When RuRh₂Al₃ [P4/mmm, tetragonal] (in the RuCo₂Al₃ lattice) is calculated with DFT (r2SCAN), the resistivity at 300 K is 4.0 μΩ cm.

We ran HISS on FrAuSe [Cmcm, orthorhombic] and found that its computed band gap is 2.68 eV.